{"compound": "ligand-transfer intermediate in the gas-phase reaction IrCl(CO)3 + SiH2Cl2 → IrH(CO)3 + SiHCl3", "system": "singlet, whose only reacting bonds are the old Ir-Cl and the new Ir-H", "method": "PBE0-D3(BJ)//ωB97X-D3(BJ)", "remark": "not checked against measurements", "enthalpy at 298 K relative to the separated reactants [kJ/mol]": -65.7}
{"compound": "an intermediate of the gas-phase ligand exchange GaHF2 + BH3 → GaH2F + BH2F", "system": "singlet, with both the old and the new bonds", "method": "ωB97M-V//ωB97X-D3(BJ)", "remark": "not checked against measurements", "enthalpy at 298 K relative to the separated reactants [kJ/mol]": -98.6}
{"compound": "the reactant complex of the gas-phase oxidative addition RhCl(PF3) + H2S → RhH(SH)Cl(PF3)", "system": "triplet", "method": "ωB97M-V//ωB97X-D3(BJ)", "remark": "not checked against measurements", "enthalpy at 298 K relative to the separated reactants [kJ/mol]": -66.3}
{"compound": "reactant complex of the gas-phase protolysis Nb((CH3)3CN)(N(CH3)2)3 + H2O2 → Nb((CH3)3CN)(N(CH3)2)2(OOH) + HN(CH3)2", "system": "singlet", "method": "PBE0-D3(BJ)//ωB97X-D3(BJ)", "remark": "not checked against measurements", "enthalpy at 298 K relative to the separated reactants [kJ/mol]": -35.8}